ReMoB2 [I-4m2], 1 + 1 superlattice / r2SCAN / density of states within about 0.4 eV of the Fermi level 0.421 states/eV per atom
orthorhombic lanthanum zinc cadmium silicide (La2ZnCdSi2) [Imm2], 1/1 superlattice / WC / density of states within about 0.4 eV of the Fermi level 0.663 states/eV per atom
rhombohedral intermetallic Ca4CdSnPb [R3m], 1/1 superlattice / OFR2 / density of states within about 0.4 eV of the Fermi level 0.237 states/eV per atom
hexagonal intermetallic TiNiIn [P6_3/mmc] / rMS-RPBEl / density of states within about 0.4 eV of the Fermi level 0.762 states/eV per atom
cubic intermetallic V6RhGa [Pm-3] / AM05 / density of states within about 0.4 eV of the Fermi level 1.146 states/eV per atom
rhombohedral intermetallic Sc4AuCu2Cd [R-3m] / r2SCAN / density of states within about 0.4 eV of the Fermi level 0.729 states/eV per atom
hexagonal intermetallic YPtPdIn [P6_3mc] / PBEsol / density of states within about 0.4 eV of the Fermi level 0.533 states/eV per atom
tetragonal intermetallic Ta2Ti2WRu3 [P4/mmm], 4/4 superlattice / LDA / density of states within about 0.4 eV of the Fermi level 0.666 states/eV per atom
cubic intermetallic PtCo3 [Pm-3m] / r2SCAN / density of states within about 0.4 eV of the Fermi level 0.869 states/eV per atom / spin polarisation near the Fermi level -72.04 % / largest spin moment on one atom 2.042 μB
cubic intermetallic VIr3 [Pm-3m] / SOGGA / density of states within about 0.4 eV of the Fermi level 0.662 states/eV per atom
orthorhombic intermetallic TiAg [Pmma] / PBEsol+SOC / density of states within about 0.4 eV of the Fermi level 1.056 states/eV per atom / largest orbital moment on one atom, in size 0.009 μB
rhombohedral ordered Cd0.5Hg0.5S [R-3m] / SCAN+rVV10 / density of states within about 0.4 eV of the Fermi level 0.327 states/eV per atom
tetragonal intermetallic BaAu2Al2 [P4/nmm] / OFR2 / density of states within about 0.4 eV of the Fermi level 0.572 states/eV per atom
tetragonal hafnium gallium germanide (Hf4GaGe) [P4/nbm], 1/1 superlattice / AM05 / density of states within about 0.4 eV of the Fermi level 0.743 states/eV per atom
hexagonal BiCuPtBa2Sb [P-6m2], 1/1 superlattice / r2SCAN / density of states within about 0.4 eV of the Fermi level 0.419 states/eV per atom
C54 titanium disilicide [Fddd] / r2SCAN+D3(BJ)+SOC / density of states within about 0.4 eV of the Fermi level 0.332 states/eV per atom
trigonal yttrium lutetium tantalum nitride (YLuTa2N4) [P-3m1], 1/1 superlattice / TM / density of states within about 0.4 eV of the Fermi level 0.043 states/eV per atom
1T-niobium disulfide / HSE06+D3(BJ) / density of states within about 0.4 eV of the Fermi level 0.401 states/eV per atom
trigonal intermetallic PdNiIn2Bi [P3m1] / r2SCAN / density of states within about 0.4 eV of the Fermi level 0.472 states/eV per atom
hexagonal barium copper bismuth arsenide (Ba2Cu2BiAs) [P-6m2], 1/1 superlattice / WC / density of states within about 0.4 eV of the Fermi level 0.283 states/eV per atom
hexagonal intermetallic AuIn [P6_3/mmc] / HSE06 / density of states within about 0.4 eV of the Fermi level 0.371 states/eV per atom
rutile niobium dioxide / r2SCAN / density of states within about 0.4 eV of the Fermi level 0.433 states/eV per atom
VMo2 [P-3m1] / HISS+SOC / density of states within about 0.4 eV of the Fermi level 0.417 states/eV per atom
orthorhombic strontium calcium iridium oxide (SrCaIr2O6) [Amm2], 1/1 superlattice / vdW-DF-cx / density of states within about 0.4 eV of the Fermi level 0.490 states/eV per atom